amorphous InGaZnO4 generated with a cooling rate of 3 K/ps, In atom (bonded to 5 O at 2.05 to 2.30 Å), quenched, defect-free, sample ID 8 by HSE06 on r2SCAN geometries (remark: such values missed their lab check, which had only other elements; a learned potential made the glass; the sign means little, as η is near 1) → quadrupole coupling C_Q of ¹¹⁵In -320 MHz